Computed values

formula; case; functional; remark; transition-state energy relative to the gas-phase reactant [eV]
decomposition of CH3CH2I* to CH2CH2I* + H* over Ir(111) in the presence of coadsorbed cyclopentadienyl (Cp) at 1.9 nm⁻²; periodic surface cell of 1.61 square nanometres; optB88-vdW//rev-vdW-DF2; "the same calculation in rev-vdW-DF2 missed its lab check on clean surfaces' barriers; the layer has a lower arrangement that the search missed; any barrier to entering the layer is left out; further bonds break past the saddle"; -0.65